Calculated properties

Compound & Method & Rh-P distance in the transition state (breaking bond) [Å] & Magnitude of the transition state's imaginary frequency (rigid slab) [cm-1] & Net Bader charge on the adsorbate in the transition state [e] & Zero-point correction to the forward barrier [eV] \\
\hline
reaction Rh(PF3)* → Rh* + PF3* on Si-terminated MnP-type RhSi(011) (axes b < a < c) & rev-vdW-DF2 & 3.70 & 60 & -0.73 & -0.03 \\